Calculated properties

Crystal; System; Theory; Remark; Result
clean ruthenium (0001) surface; "reaction Hf(NMe2)4 → Hf(NMe2)3* + NMe2* (Hf(NMe2)4 = tetrakis(dimethylamido)hafnium) at a full inhibitor layer of 1-octanethiol (bound by OctSH → C8H17S* + ½ H2; 5.7 per nm²), less one molecule per cell,, 1.57 nm² of surface per supercell"; rev-vdW-DF2//r²SCAN+rVV10; "not checked against measurements; from a constrained structure, not a true saddle; the inhibitors move aside, over an unknown barrier; the reference layer relaxed to a lower form"; "E_TS − E(separated reactants) 5.04 eV; transition-state energy relative to the adsorbed state 5.59 eV; shift of the transition-state energy by the inhibitor, inhibited less uninhibited surface, each at its best site 7.60 eV"
amorphous HfO2 with 6.7 OH per nm²; "reaction O-[C3H9Si]* + ZrCl4 → O-ZrCl3* + [C3H9Si]Cl at a full inhibitor layer of (dimethylamino)trimethylsilane (bound by SiMe3(NMe2) + H* → SiC3H9* + C2H7N; 2.5 per nm²), 1.19 nm² cell"; ωB97M-V//r²SCAN+rVV10; "not checked against measurements; one patch of a glass that a learned potential made"; "E_TS − E(separated reactants) -0.39 eV; transition-state energy relative to the adsorbed state 1.16 eV; ΔE, separated reactants → adsorbed products -1.58 eV; ΔE, separated reactants → separated products -1.10 eV"
wurtzite CoO(0001) with 5.7 bridging OH per nm² (a model of native cobalt oxide); "reaction O-H* + Hf(NMe2)4 → O-Hf(NMe2)3* + HNMe2 (Hf(NMe2)4 = tetrakis(dimethylamido)hafnium) at a full inhibitor layer of butylphosphonic acid (bound by BuPO3H2 → PC4H10O3* + H*; 2.8 per nm²), 1.40 nm² of surface per supercell"; r²SCAN+rVV10; "not checked against measurements; a surface atom is drawn up, over an unknown barrier; an unconfirmed saddle; other bonds change too; the true top may be higher"; "E_TS − E(separated reactants) -0.96 eV; transition-state energy relative to the adsorbed state 0.02 eV"
dehydrated a-SiO2 (1.4 free OH nm⁻², strained and exposed Si); "reaction Ru(EtCp)2 → RuC14H17* + H* (Ru(EtCp)2 = bis(ethylcyclopentadienyl)ruthenium) at a full inhibitor layer of aniline (bound by aniline → C6H6N* + H*; 1.4 per nm²), 1.45 nm² of surface per supercell"; optB88-vdW//r²SCAN+rVV10; "not checked against measurements; one patch of a glass that a learned potential made; the slab has a lower form"; "E_TS − E(separated reactants) 1.13 eV; transition-state energy relative to the adsorbed state 2.35 eV; ΔE, separated reactants → adsorbed products 0.12 eV"
clean molybdenum (110) surface; "reaction [C4H9S]* + InMe3 → Me* + [C4H9S]InMe2* (InMe3 = trimethylindium) at a full inhibitor layer of butanethiol (bound by BuSH → C4H9S* + ½ H2; 5.9 per nm²), less one molecule per cell,, 1.54 nm² of surface per supercell"; rev-vdW-DF2//r²SCAN+rVV10; "not checked against measurements; from a constrained structure, not a true saddle; the top may be a constrained point on the way into the layer"; E_TS − E(separated reactants) 0.47 eV
amorphous Al2O3 film surface with an areal OH density of 7.2/nm²; "reaction [C6H6N]* + InMe3 → Me* + [C6H6N]InMe2 (InMe3 = trimethylindium) at a full inhibitor layer of aniline (bound by aniline + OH* → C6H6N* + H2O; 4.5 per nm²), 1.11 nm² of surface per supercell"; r²SCAN+rVV10; "not checked against measurements; one patch of a glass that a learned potential made; the slab has a lower form"; "E_TS − E(separated reactants) 1.49 eV; transition-state energy relative to the adsorbed state 2.01 eV; ΔE, separated reactants → adsorbed products 1.36 eV; ΔE, separated reactants → separated products 2.09 eV"
Cu2O(100) with 5.6 bridging OH per nm² (a model of copper's native oxide), carrying the product of O-H* + Ru(dmpd)2 → O-Ru(dmpd)* + Hdmpd; reaction Ru(dmpd)* + H2 → RuH* + Hdmpd, 1.43 nm² of surface per supercell; HSE06-D3(BJ)//r²SCAN+rVV10; "not checked against measurements; a spin crossing wasn't calculated; the precursor's own reaction is doubtful; the reference surface relaxed to a lower form"; E_TS − E(separated reactants) 0.12 eV
hydroxylated w-ZnO(0001) with 5.6 bridging OH nm⁻²; "reaction O-H* + HfCl4 → O-HfCl3* + HCl at a full inhibitor layer of aniline (bound by aniline + OH* → C6H6N* + H2O; 4.9 per nm²), less one molecule per cell,, 1.44 nm² of surface per supercell"; rev-vdW-DF2//r²SCAN+rVV10; "not checked against measurements; from a constrained structure, not a true saddle; the polar slab has an unscreened field; the reference layer relaxed to a lower form; the true top may be higher"; "E_TS − E(separated reactants) 1.00 eV; transition-state energy relative to the adsorbed state 1.47 eV; shift of the transition-state energy by the inhibitor, inhibited less uninhibited surface, each at its best site 3.40 eV"
amorphous TiO2 (4.1 OH nm⁻²) after the ligand exchange O-H* + RuCp2 → O-Ru(C5H5)* + CpH; reaction Ru(C5H5)* + H2 → RuH* + CpH, 1.46 nm² of surface per supercell; optB88-vdW//r²SCAN+rVV10; "not checked against measurements; a higher saddle may lie on the way; one patch of a glass that a learned potential made; the reference surface relaxed to a lower form"; E_TS − E(separated reactants) 0.95 eV
clean rhodium (111) surface; "reaction [C6H6N]* + MoO2Cl2 → Cl* + [C6H6N]MoO2Cl at a full inhibitor layer of aniline (bound by aniline → C6H6N* + ½ H2; 3.0 per nm²), 0.99 nm² of surface per supercell"; optB88-vdW//r²SCAN+rVV10; "not checked against measurements; an unconfirmed saddle; its electronic state is in doubt; r2SCAN+rVV10's magnetism here may be an artefact"; "E_TS − E(separated reactants) -0.17 eV; transition-state energy relative to the adsorbed state 0.90 eV"
bare TiN(100); "reaction Ru(acac)2(CO)2 → C12H13O6Ru* + H* (by C-H scission, with the H going to the surface's N; Ru(acac)2(CO)2 = bis(acetylacetonato)dicarbonylruthenium) at a full inhibitor layer of bis(dimethylamino)dimethylsilane (bound by SiMe2(NMe2)2 → SiC4H12N* + C2H6N*; 1.1 per nm²), 1.78 nm² cell"; optB88-vdW//r²SCAN+rVV10; not checked against measurements; "E_TS − E(separated reactants) 0.38 eV; transition-state energy relative to the adsorbed state 1.59 eV; shift of the transition-state energy by the inhibitor, inhibited less uninhibited surface, each at its best site 2.27 eV; ΔE, separated reactants → adsorbed products 0.20 eV"
bare Cu(111); "reaction Ru(tmm)(CO)3 → Ru(tmm)(CO)2* + CO* (Ru(tmm)(CO)3 = tricarbonyl(trimethylenemethane)ruthenium) at a full inhibitor layer of 1,2,4-triazole (bound by triazole → C2H2N3* + ½ H2; 5.4 per nm²), less one molecule per cell,, 1.48 nm² cell"; optB88-vdW//r²SCAN+rVV10; "not checked against measurements; a spectator ligand has slipped on or left its metal; from a constrained structure, not a true saddle; the inhibitors move aside, over an unknown barrier"; "E_TS − E(separated reactants) 1.15 eV; transition-state energy relative to the adsorbed state 1.86 eV; shift of the transition-state energy by the inhibitor, inhibited less uninhibited surface, each at its best site 1.19 eV"
bare CoSi2(111), ending in a Si-Co-Si trilayer; "reaction Hf(NMe2)4 → Hf(NMe2)3* + NMe2* (Hf(NMe2)4 = tetrakis(dimethylamido)hafnium) at a full inhibitor layer of aniline (bound by aniline → C6H6N* + H*; 3.6 per nm²), 1.10 nm² cell"; r²SCAN+rVV10; "not checked against measurements; a surface atom is drawn up, over an unknown barrier; from a constrained structure, not a true saddle"; "E_TS − E(separated reactants) 2.60 eV; transition-state energy relative to the adsorbed state 3.36 eV; shift of the transition-state energy by the inhibitor, inhibited less uninhibited surface, each at its best site 5.91 eV"
Si(100)-(2×1) with one Si–NH2 and one Si–H per dimer and all Si–NH2 sites along the same edge of the row; reaction Si-H* + MoOCl4 → Si-Cl* + MoHOCl3, 1.18 nm² of surface per supercell; HSE06-D3(BJ)//r²SCAN+rVV10; "r2SCAN+rVV10 missed its lab check on barriers; its electronic state is in doubt"; E_TS − E(separated reactants) -0.71 eV
clean cobalt (0001) surface; "reaction [C4H7O]* + Hf(NMe2)4 → NMe2* + [C4H7O]Hf(NMe2)3* (Hf(NMe2)4 = tetrakis(dimethylamido)hafnium) at a full inhibitor layer of butanal (bound by butanal → C4H7O* + ½ H2; 6.1 per nm²), less one molecule per cell,, 1.47 nm² of surface per supercell"; rev-vdW-DF2//r²SCAN+rVV10; "not checked against measurements; from a constrained structure, not a true saddle; the reference layer relaxed to a lower form"; "E_TS − E(separated reactants) 3.44 eV; transition-state energy relative to the adsorbed state 3.99 eV"
bare NiSi(010) surface, indexed in Pnma with b as the shortest axis; "reaction Ru(EtCp)2 → Ru(EtCp)* + EtCp* (Ru(EtCp)2 = bis(ethylcyclopentadienyl)ruthenium) at a full inhibitor layer of aniline (bound by aniline → C6H6N* + H*; 2.7 per nm²), less one molecule per cell,, 1.13 nm² of surface per supercell"; rev-vdW-DF2//r²SCAN+rVV10; "not checked against measurements; from a constrained structure, not a true saddle; the slab has a lower form"; "E_TS − E(separated reactants) 0.25 eV; shift of the transition-state energy by the inhibitor, inhibited less uninhibited surface, each at its best site 1.76 eV"
amorphous WO3, OH coverage 4.1 nm⁻² (native WOx model); "reaction [C2H5O]* + MoCl5 → Cl* + [C2H5O]MoCl4 at a full inhibitor layer of ethanol (bound by EtOH + OH* → C2H5O* + H2O; 3.4 per nm²), less one molecule per cell,, 1.46 nm² of surface per supercell"; HSE06-D3(BJ)//r²SCAN+rVV10; "not checked against measurements; a higher saddle may lie on the way; a lower path may exist; an unconfirmed saddle; one patch of a glass that a learned potential made"; "E_TS − E(separated reactants) 1.00 eV; transition-state energy relative to the adsorbed state 2.14 eV"
clean tungsten (110) surface; "reaction Hf(NEtMe)4 → Hf(NEtMe)3* + NEtMe* (Hf(NEtMe)4 = tetrakis(ethylmethylamido)hafnium) at a full inhibitor layer of butanethiol (bound by BuSH → C4H9S* + ½ H2; 6.1 per nm²), 1.48 nm² of surface per supercell"; rev-vdW-DF2//r²SCAN+rVV10; "not checked against measurements; a surface atom is drawn up, over an unknown barrier; from a constrained structure, not a true saddle"; "E_TS − E(separated reactants) 10.12 eV; transition-state energy relative to the adsorbed state 10.63 eV; shift of the transition-state energy by the inhibitor, inhibited less uninhibited surface, each at its best site 12.83 eV"
Ru(0001) surface covered by disordered RuO2 with 3.8 OH/nm² (Ru native-oxide model); "reaction Ru(chd)(CO)3 → RuC9H8O3* (in which its C bonds to the surface's O; Ru(chd)(CO)3 = tricarbonyl(1,3-cyclohexadiene)ruthenium), 1.57 nm² of surface per supercell"; optB88-vdW//r²SCAN+rVV10; "r2SCAN+rVV10 missed its lab check on barriers; its electronic state is in doubt; one patch of a glass that a learned potential made"; E_TS − E(separated reactants) -0.79 eV
clean iridium (111) surface; "reaction Ru(tmm)(CO)3 → C7H5O3Ru* + H* (by C-H scission; Ru(tmm)(CO)3 = tricarbonyl(trimethylenemethane)ruthenium) at a full inhibitor layer of aniline (bound by aniline → aniline*; 1.3 per nm²), less one molecule per cell,, 1.59 nm² of surface per supercell"; rev-vdW-DF2//r²SCAN+rVV10; not checked against measurements; "E_TS − E(separated reactants) -2.71 eV; transition-state energy relative to the adsorbed state 0.08 eV; shift of the transition-state energy by the inhibitor, inhibited less uninhibited surface, each at its best site -0.42 eV; ΔE, separated reactants → adsorbed products -3.20 eV"
bare WC(0001), ending in W; "reaction Hf(NMe2)4 → C8H23HfN4* + H* (by C-H scission; Hf(NMe2)4 = tetrakis(dimethylamido)hafnium) at a full inhibitor layer of (dimethylamino)trimethylsilane (bound by SiMe3(NMe2) → SiC4H12N* + CH3*; 1.1 per nm²), 0.88 nm² cell"; optB88-vdW//r²SCAN+rVV10; "not checked against measurements; from a constrained structure, not a true saddle"; "E_TS − E(separated reactants) -0.44 eV; transition-state energy relative to the adsorbed state 0.78 eV; shift of the transition-state energy by the inhibitor, inhibited less uninhibited surface, each at its best site 2.51 eV"
bare NiAl(110); "reaction MoCl5 → MoCl4* + Cl* at a full inhibitor layer of butanethiol (bound by BuSH → C4H9S* + ½ H2; 6.5 per nm²), less one molecule per cell,, 0.92 nm² cell"; optB88-vdW//r²SCAN+rVV10; "not checked against measurements; from a constrained structure, not a true saddle; the inhibitors move aside, over an unknown barrier; the reference layer relaxed to a lower form; the top may be a constrained point on the way into the layer"; E_TS − E(separated reactants) 0.64 eV